DFT results

## bare Pt(111), surface Pt atom (bonded to 9 Pt, and to N of the adsorbate; 0.1 Å above the adsorbate-free surface's top heavy atom; one of 3 alike) beside the adsorbed product of the step NH2* → NH* + H* (earlier: NH2 is adsorbed alone), coverage 0.94 per nm²
r²SCAN ΔSCF on r²SCAN+rVV10 geometries results
remark: the program warned about the relaxation's electronic state; the product may have lower forms
BE(Pt 4f7/2) relative to the Fermi edge with single-line experimental calibration: 71.44 eV
Pt 4f7/2 binding energy shift relative to the substrate peak: 0.38 eV
Pt 4f7/2 initial-state shift vs. the substrate line: 0.11 eV
Pt 4f7/2 final-state shift vs. the substrate line: 0.27 eV